Simulation summary

Ru (#194), random substitution of ruthenium by tungsten, N_defects/N_sites = 12.0/100, static ions, directional average by r2SCAN + Kubo-Greenwood on PBEsol geometries -> ρ0 19.0 micro-ohm cm, residual resistivity per unit defect concentration 1.6 μΩ cm per % of sites